{"formula": "tetragonal ZrPd2", "sg": "I4/mmm", "case": "on the lattice of TiPd2", "xc": "r²SCAN", "calculated bandgap energy [eV]": 0.0}
{"formula": "Al8P5Sb3", "sg": "Pm", "case": "+0.75% biaxial strain in the (010) plane", "xc": "r²SCAN", "calculated bandgap energy [eV]": 0.8}
{"formula": "CuInO2", "sg": "Pna21", "xc": "B1WC", "calculated bandgap energy [eV]": 1.0}
{"formula": "tetragonal Mg3BN3", "sg": "P4/mmm", "case": "-2% biaxial strain in the (001) plane", "xc": "TPSSh", "calculated bandgap energy [eV]": 1.1}
{"formula": "cubic CrCu3Te4", "sg": "P-43m", "xc": "HSE", "calculated bandgap energy [eV]": 0.0}
{"formula": "orthorhombic MnLi5", "sg": "Cmmm", "xc": "MS-B86bl", "remark": "not the ground state", "calculated bandgap energy [eV]": 0.0}
{"formula": "orthorhombic GeTe", "sg": "Cmc21", "case": "on the lattice of SiTe", "xc": "HSE", "calculated bandgap energy [eV]": 0.0, "expt.": "unstrained GeTe (amorphous): optical gap = 0.7 eV (298 K, Tauc extrapolation, optical absorption)"}
{"formula": "Mg3ZnGa2Al3", "sg": "P-62m", "xc": "r²SCAN+SOC", "calculated bandgap energy [eV]": 0.0}
{"formula": "trigonal MgCd4ZnS6", "sg": "P3m1", "xc": "DFT-LDA", "calculated bandgap energy [eV]": 1.2}
{"formula": "monoclinic Al5Sb2As3", "sg": "Cm", "xc": "HSE", "calculated bandgap energy [eV]": 1.6}
{"formula": "Mg3Y", "sg": "I4/mmm", "xc": "vdW-DF-cx", "calculated bandgap energy [eV]": 0.0}
{"formula": "trigonal CdO", "sg": "P3m1", "xc": "B3PW91", "calculated bandgap energy [eV]": 1.4, "expt.": "CdO (Fm-3m): optical gap = 2.5 eV (direct)"}
{"formula": "cubic Sc3PtO", "sg": "Pm-3m", "xc": "HSE", "calculated bandgap energy [eV]": 0.0}
{"formula": "CsInCl2", "sg": "C2/c", "xc": "HSE", "calculated bandgap energy [eV]": 3.2}
{"formula": "trigonal WMoS3Se", "sg": "P3m1", "case": "+3.6% uniaxial strain along [0001]", "xc": "DFT-LDA", "calculated bandgap energy [eV]": 0.9}
{"formula": "monoclinic VMoNbS6", "sg": "Cm", "case": "+2% biaxial strain in the (001) plane", "xc": "DFT-LDA", "calculated bandgap energy [eV]": 0.0}